Simulation summary

[RPBE//r2SCAN+rVV10] bare InP (001) slab with a mixed-dimer 2×4 reconstruction, reaction PH2C(CH3)3(g) → PHC(CH3)3* + H* (dissociative adsorption; PHC(CH3)3 goes to the In atom and H to the P atom) at the two atoms of one dimer (bare In and bare P), in-plane supercell area 2.77 nm² (remark: not checked against measurements): adsorption energy before reaction (negative if bound) = -0.06 eV, reaction energy (from the separated reactants to the product) = -0.28 eV
[HSE06-D3(BJ)//r2SCAN+rVV10 with a ωB97M-V cluster correction] Si(100)-(2×1), with one Cl on each dimer atom, etch step Cl2(g) → Cl (on the site's neighbour Si) + Cl (on the site's own Si), with the surface's Si-Si parted (the first reaction of Cl2 near the Si-O back bond of (*O)(*Si)(*SiCl)SiCl; O inserted in one of its back bonds), 1.18 nm² cell (remark: not checked against measurements): adsorption energy before reaction (negative if bound) = -0.18 eV, reaction energy (from the separated reactants to the product) = -2.47 eV
[HSE06-D3(BJ)//r2SCAN+rVV10] Ge(001)-(2×1)-H surface, reaction SiCl2(g) + H* → SiHCl2* (insertion in a surface bond) at a surface Ge atom, in-plane supercell area 2.56 nm² (remark: not checked against measurements): adsorption energy before reaction (negative if bound) = -0.87 eV, reaction energy (from the separated reactants to the product) = -2.33 eV
[RPBE//r2SCAN+rVV10] OH-terminated SiO2(101) (α-cristobalite, single silanols, 4.9 OH nm⁻²), etch step (*O)3Si(NH2) + H2O(g) → (*O)2Si(NH2)(OH) + *OH (H2O breaking the Si-O back bond), A_cell = 1.63 nm² (remark: not checked against measurements): adsorption energy before reaction (negative if bound) = -0.29 eV, reaction energy (from the separated reactants to the product) = 1.16 eV, reaction energy (from the separated reactants to the product, at the best site found) = 0.26 eV
[HSE06-D3(BJ)//r2SCAN+rVV10] otherwise H-covered 4H-SiC(0001) with bilayer steps, reaction SiCl4(g) → SiCl3* + Cl* (dissociative adsorption) at two neighbouring atoms of a step's edge (bare C and bare C), 2.62 nm² cell (remark: not checked against measurements): adsorption energy before reaction (negative if bound) = -0.52 eV, reaction energy (from the separated reactants to the product) = -1.65 eV
[r2SCAN+rVV10] otherwise H-terminated Si(001)-(2×1), reaction GeH4(g) → GeH3* + H* (dissociative adsorption; GeH3 goes to the Ge atom and H to the Si atom) at the two atoms of one dimer (bare Si and bare Ge), in-plane supercell area 2.36 nm² (remark: not checked against measurements): adsorption energy before reaction (negative if bound) = -0.39 eV, reaction energy (from the separated reactants to the product) = -2.26 eV
[RPBE//r2SCAN+rVV10] clean amorphous InGaZnO4 surface, etch step *InF + HF(g) → *InF-F + H (on 1 O) (HF splitting its H-F bond; once the site has reacted with 1 HF), at a site with one In that starts bonded to O at 1.98, O at 2.07, O at 2.15, O at 2.56 and F at 2.09 Å, 1.16 nm² cell (remark: not checked against measurements; one patch of a glass that a learned potential made): adsorption energy before reaction (negative if bound) = -0.99 eV, reaction energy (from the separated reactants to the product) = -1.21 eV
[r2SCAN+rVV10] ZrN(100) at zero adsorbate coverage, etch step *NH + HBr(g) → Br (on 1 Zr) + *NH-H (HBr splitting its H-Br bond; once the site has reacted with 1 HBr), 1.36 nm² slab cell (remark: not checked against measurements): adsorption energy before reaction (negative if bound) = -0.83 eV, reaction energy (from the separated reactants to the product) = -2.38 eV
[ωB97M-V//r2SCAN+rVV10] m-HfO2(-111) surface with mixed hydroxylation, 2.3 bridging and 2.3 terminal OH per nm², reaction O-Hf(OMe)3* + H2O → O-Hf(OH)(OMe)2* + MeOH (co-reactant's ligand exchange; following O-H* + Hf(OMe)4 → O-Hf(OMe)3* + MeOH; the grafted Hf is bonded to two O of the surface), in-plane supercell area 1.31 nm² (remark: not checked against measurements): adsorption energy before reaction (negative if bound) = -1.33 eV, reaction energy (from the separated reactants to the separated products) = 0.12 eV, reaction energy (from the separated reactants to the adsorbed products, before desorption) = -0.57 eV, desorption energy of the gaseous product = 0.68 eV
[r2SCAN+rVV10] (100) surface of β-ZrF4, ligand transfer F* + Sn(acac)2 → acac* + SnF(acac), which hands acac to a top Zr atom (originally bonded to 6 F), 1.54 nm² slab cell (remark: not checked against measurements): adsorption energy before reaction (negative if bound) = -1.77 eV, reaction energy (from the separated reactants to the separated products) = -1.22 eV, reaction energy (from the separated reactants to the adsorbed products, before desorption) = -2.88 eV, desorption energy of the gaseous product = 1.66 eV, reaction energy (from the separated reactants to the separated products, in the surface's lowest form found) = -1.32 eV
[rev-vdW-DF2//r2SCAN+rVV10] hydrogen-terminated Si(001)-2×1 surface with one phosphorus atom just beneath the reaction site, reaction SiH4(g) + H* → SiH3* + H2(g) (exchange with a surface group; the molecule's Si atom gives one of its own H atoms to the leaving group, and takes the surface's) at a surface Si atom, in-plane supercell area 2.36 nm² (remark: not checked against measurements): adsorption energy before reaction (negative if bound) = -0.20 eV, reaction energy (from the separated reactants to the separated products) = -0.20 eV, reaction energy (from the separated reactants to the adsorbed products, before desorption) = -0.23 eV, desorption energy of the gaseous product = 0.03 eV
[HSE06-D3(BJ)//r2SCAN+rVV10 with a ωB97M-V cluster correction] β-phase Si3N4 (0001) surface functionalized with NH2 at 6.0 groups/nm² and NH at 6.0 groups/nm², etch step (*N)2(*NH)SiH + H2O(g) → (*N)2(*NH)Si(OH) + H2(g) (H2O replacing H), A_cell = 1.50 nm² (remark: not checked against measurements): adsorption energy before reaction (negative if bound) = -0.56 eV, reaction energy (from the separated reactants to the separated products) = -1.29 eV, reaction energy (from the separated reactants to the adsorbed products, before desorption) = -1.37 eV, desorption energy of the gaseous product = 0.08 eV
[rev-vdW-DF2//r2SCAN+rVV10] fluorinated rutile SnO2(110), with 9.3 F per nm², ligand transfer F* + BCl3 → Cl* + BFCl2, which hands Cl to a top Sn atom (originally bonded to 5 O and 1 F), 1.29 nm² cell (remark: not checked against measurements; sensitive to the slab's thickness): adsorption energy before reaction (negative if bound) = -0.32 eV, reaction energy (from the separated reactants to the separated products) = -0.81 eV, reaction energy (from the separated reactants to the adsorbed products, before desorption) = -1.04 eV, desorption energy of the gaseous product = 0.24 eV
[RPBE//r2SCAN+rVV10] clean (111) surface of Pd, reaction MoO2Cl2 → MoO2Cl* + Cl* (dissociative adsorption), in-plane supercell area 1.05 nm² (remark: not checked against measurements; its electronic state is in doubt): adsorption energy before reaction (negative if bound) = 0.32 eV, reaction energy (from the separated reactants to the product) = -0.01 eV, reaction energy (from the separated reactants to the product, at the best site found) = -0.14 eV
[HSE06-D3(BJ)//r2SCAN+rVV10] bare (0001) face of alpha-phase Al2O3, ligand transfer O* + MoF6 → O-MoF5* + F*, which hands F to a top Al atom (originally bonded to 3 O), 1.37 nm² slab cell (remark: not checked against measurements): adsorption energy before reaction (negative if bound) = -2.20 eV
[r2SCAN+rVV10] Ir(111), with a quarter layer of O in fcc hollows (2×2), etch step HCl(g) → Cl (on 1 Ir) + H (on 1 O) (HCl splitting its H-Cl bond, starting over Ir and O), 1.02 nm² slab cell (remark: not checked against measurements): adsorption energy before reaction (negative if bound) = -0.63 eV, reaction energy (from the separated reactants to the product) = -1.18 eV